DFT results

DFT-r2SCAN gives titanium nickel antimonide (TiNiSb) (F-43m) a modulus of rigidity (G) of 66 GPa and an E of 169 GPa.